- SnIn2ZnP4 in I-42m: HSE06 computed VBM–CBM gap 1.5 eV